HSE predicts that a N–Ca defect pair (N(O)–Ca(Hf)) in monoclinic HfO2 (P2_1/c) (remark: the host may rearrange around Ca_Hf–N_O(+4); Ca_Hf–N_O(+4) may not be converged) has a trap level Et − Ev (+3/+4) of 0.71 eV and a trap depth Ec − Et (+3/+4) of 4.98 eV.